Calculated properties

Crystal & Case & Method & Remark & log10 of the uptake rate ratio of Mo(110) to SiO$_{2}$ at 150 °C \\
\hline
bare Mo(110) surface relative to amorphous SiO$_{2}$ with 4.1 OH nm⁻² & initial uptake of tricarbonyl(trimethylenemethane)ruthenium after the inhibitor pyridine (100 Pa; a layer with a one-molecule gap in each cell wherever it stays), under 10 Pa of precursor & transition-state theory on r²SCAN+rVV10 (no better than guessing on published processes) & this method missed its lab check on sticking probabilities; first steps on ideal surfaces, not a film's selectivity; one patch of a glass that a learned potential made; the reference surface relaxed to a lower form; the slab has a lower form; this approach missed its lab check on selectivity; uptake on Mo(110) is rough & -4.5 \\